Calculations on La2Ag3Si [Pmm2, No. 25] with PBEsol (remark: without LO-TO splitting) yield a top optical phonon of 276 cm-1.